SnGeTe2 (P4/mmm), +3% biaxial strain in the (001) plane, other dimensions held | PET-OMat-S (machine-learned potential) | ΔE vs. the undeformed cell 18.19 meV per atom | mean in-plane stress (negative in compression) 2.997 GPa
monoclinic Zn3GeSSe2Te (Pm) | rSCAN (remark: doubtful: it includes the strain energy of another functional's geometry) | formation enthalpy -0.54 eV/atom
TiSeTe, two-dimensional crystal, in the ZrSeTe lattice | DFT (PBE) | average nearest-neighbor distance 2.676 Å | vertical distance between the top and bottom atoms 3.052 Å | average distance from the Ti site to its 6 nearest neighbors 2.722 Å
tetragonal Sr2Cu3O4Br2 (I4/mmm) | DFT (PBEsol) (remark: doubtful) | net magnetic moment μ 0.07 μB/atom
monoclinic ordered Sn0.625Si0.375 (Cm) | DFT (PBEsol) | volume 28.7 Å3/atom
monoclinic CoPdGeSi (Pm) | WC (remark: doubtful: it includes the strain energy of another functional's geometry) | formation enthalpy -0.39 eV/atom
rutile VO2 (P42/mnm) | DFT (PBEsol) (remark: doubtful) | density of states within about 0.2 eV of the Fermi energy 0.506 states/eV per atom | maximum local spin moment 0.800 μB
trigonal IrCoNiSi6 (P3m1), at a pressure of 4.5 GPa | DFT (PBEsol) | a 3.818 Å | unit-cell parameter c 9.427 Å | mass per unit volume 6.674 g/cm^3 | average nearest-neighbor distance 2.296 Å
InGa3TeSe3 (P3m1), -1.5% biaxial strain in the (0001) plane | DFT-LDA | calculated smallest valence-to-conduction band gap at the same k-point 0.459 eV
orthorhombic NaLiFe2F6 (Amm2), spin-paired calculation | vdW-DF-cx | volume 10.1 Å3/atom
cubic BiSn (Fm-3m) | vdW-DF-C09 (remark: without LO-TO splitting) | highest Γ-point phonon frequency 77 cm^-1
orthorhombic Cu2SeSO8 (Amm2) | DFT (PBEsol) | a 6.480 Å | b-axis lattice constant 5.384 Å | unit-cell parameter c 7.873 Å | mass per unit volume 4.426 g/cm^3 | average nearest-neighbor distance 1.637 Å | d_min(Se–first shell) 1.659 Å
trigonal ordered MgS0.875Se0.125 (P3m1), under uniaxial strain of +0.5% in the [0001] direction | HSE06@PBE | calculated smallest valence-to-conduction band gap at the same k-point 3.687 eV
tetragonal KYNb2O6 (P4/mmm) | MACE-MPA-0 (machine-learned potential) | formation enthalpy -2.71 eV/atom
trigonal ordered Mg0.25Cd0.75S (P3m1) | mBJ | calculated bandgap energy 2.87 eV
MoS2, two-dimensional crystal, -2.4% in-plane biaxial strain | WC | conduction band minimum below the vacuum level 4.06 eV